1. Hf2Te (C2/m), +3% biaxial strain in the (001) plane: r2SCAN density of states N(E) averaged over approximately EF ± 0.4 eV 0.661 states/eV per atom, elastic strain energy 20.71 meV/atom, mean in-plane stress (negative in compression) 4.378 GPa
2. SnGeSi6 (I-4), -1.2% (100) biaxial strain: CAM-B3LYP theoretical minimum direct band gap 3.557 eV
3. WCoNiCu (Pmmm): HSE06 density of states N(E) averaged over approximately EF ± 0.2 eV 0.873 states/eV per atom, average Fermi velocity 3.427 10⁵ m/s
4. HgCd3S2Se2 (R3m): PET-OMat-S (machine-learned potential) G_VRH 16.08 GPa, polycrystalline Young's modulus (Hill) 43.37 GPa, elastic stiffness constant C11 73.78 GPa, elastic stiffness constant C12 36.00 GPa, elastic stiffness constant C13 32.52 GPa, elastic stiffness constant C33 78.97 GPa
5. Ba2WCuO6 (I4/mmm), +1% (001) biaxial strain: BEEF-vdW net magnetic moment μ 0.1 Bohr magnetons per atom
6. LaTlS2 (R-3m): PBEsol cell volume per atom 28 Å3/atom
7. O (P42/mnm), under 6 GPa pressure: sX-LDA theoretical electronic band gap 4.4 eV
8. CaAuBi (P63/mmc): r2SCAN lattice parameter a 4.787 Å, c-axis lattice parameter 8.269 Å, density 9.025 g/cm3, average distance from each atom to its closest neighbor 2.993 Å
9. Cu4ZnCdSi2S4Se4 (P1), -1% uniaxial strain along [010]: PBEsol cell volume per atom 20 Å3/atom
10. Zr2Si3C5 (I-4m2): MACE-MPA-0 (machine-learned potential) lowest ω_opt(Γ) (< 0 if imaginary) 70.75 1/cm
11. BeCu2GeTe4 (I-4): r2SCAN theoretical electronic band gap 0.2 eV
12. Mo2GaC MAX phase (P63/mmc), -0.75% uniaxial strain along [11-20]: TM (remark: doubtful: the cell isn't fully relaxed) density of states N(E) averaged over approximately EF ± 0.2 eV 0.561 states/eV per atom, elastic strain energy 0.500 meV/atom, uniaxial stress σ (positive in tension) -1.386 GPa
13. CsNa2Cl3 (P-3m1): HSE06 elastic-constant Debye temperature TD 209.7 K
14. Hg3CdS2Se2 (Cmm2): TM (remark: doubtful: it includes the strain energy of another functional's geometry) formation energy per atom -0.2 eV per atom
15. MgCuSTe (P4/mmm): r2SCAN power reflection coefficient at 589 nm 11.31 %, refractive index n (λ = 589 nm) 1.348, imaginary refractive index (589 nm) 0.753, refractive index n (λ = 193 nm) 2.028, imaginary refractive index (193 nm) 1.657
16. In3Ga2AsSb4 (Imm2): PET-MAD-S 1.6 (machine-learned potential) cell volume per atom 31 Å3/atom